formula & symmetry & system & functional & remark & result \\
\hline
MgInSiN$_{3}$ & P6$_{1}$, hexagonal & - & DFT (r2SCAN) & - & mass per unit volume 4.82 g/cm3; E$_{hull}$ (compound itself excluded from the hull) 82 meV atom⁻¹; atomisation energy per atom 4.72 eV/atom \\
RuVO$_{5}$ & P4/nmm, tetragonal & - & r2SCAN+rVV10 & - & net magnetization 0.10 Bohr magnetons per atom \\
Lu$_{3}$ScV$_{4}$Ge$_{4}$ & P4mm, tetragonal & - & DFT (r2SCAN) & - & net magnetization 0.00 Bohr magnetons per atom \\
W$_{3}$Re$_{2}$B$_{4}$C$_{3}$ & P3m1, trigonal & - & DFT (r2SCAN) & - & mass per unit volume 14.24 g/cm3; E$_{hull}$ (compound itself excluded from the hull) 10 meV atom⁻¹; atomisation energy per atom 7.52 eV/atom; density of states at the Fermi energy 0.18 per eV per atom \\
MnGeSi$_{2}$N$_{5}$ & C2/m, monoclinic & - & DFT (r2SCAN) & - & cell volume per atom 11.2 Å^3/atom \\
Ag2PdAl & P4/nmm & - & DFT (r2SCAN) & - & calculated energy gap 0.00 eV \\
V9Os3Ir2B22 & P-6m2 & (10-11) surface & DFT (r2SCAN) & - & surface energy 3.38 J m-2 \\
Ge$_{2}$N & P2$_{1}$, monoclinic & - & DFT (r2SCAN) & - & cell volume per atom 18.2 Å^3/atom \\
MgNi$_{2}$Bi & P$\bar{3}$, trigonal & - & r2SCAN+rVV10 & the magnetic order is undecided & largest local moment 0.74 μ_B; saturation magnetisation μ_0M_s 0.13 T; absolute DOS spin polarization at E$_{F}$ 29 %; E(lowest non-FM order) − E(FM) 0.0 meV per magnetic atom \\
NaWO$_{3}$ & Pm$\bar{3}$m, cubic & - & DFT (r2SCAN) & - & heat of formation -2.29 eV/atom \\
RuAl2Sn4 & P4/mmm & - & DFT (r2SCAN) & - & heat of formation -0.10 eV/atom \\
half-Heusler titanium nickel tin & F$\bar{4}$3m, cubic & (100) face, nonmagnetic calculation & DFT (r2SCAN) & - & surface energy 2.04 J m-2 \\